Computed values

When C49 hafnium disilicide (Cmcm) is calculated with RPBE (remark: not checked against measurements), the (ħω_p,a)² is 18.0 eV², the bb component of the squared intraband plasma frequency, (ħω_p,bb)² is 6.92 eV² and the (ħω_p,c)² is 20.6 eV².